With r²SCAN+rVV10 + transition-state theory with a kT/h prefactor, we obtain for an N dangling bond (backed by two Si) near the interface of nitrided SiO2 on Si0.75Ge0.25(110) strained to Si (0.3 Å into the amorphous SiO2 from interface 2, total charge 0, reaction: N• + H2 → N-H + H) (remark: one path at one site in one model; the released atom ends up bonded, not free; not checked against measurements) a zero-point-corrected log10 of the reverse reaction rate in s⁻¹ at 125 °C of -2.8 and a zero-point-corrected log10 of the reverse reaction rate in s⁻¹ at 400 °C of 3.8.

With r²SCAN + transition-state theory with a kT/h prefactor, we obtain for a regular Si-Si bond near the interface of SiO2 on relaxed Si0.25Ge0.75(001) (0.7 Å into the Si0.25Ge0.75 from interface 2, total charge +1, reaction: Si-H-Si → Si-Si + H on a nearby anion) (remark: one path at one site in one model; the products have a lower arrangement; not checked against measurements) a zero-point-corrected log10 of the reverse reaction rate in s⁻¹ at 125 °C of -1.2 and a zero-point-corrected log10 of the reverse reaction rate in s⁻¹ at 400 °C of 4.8.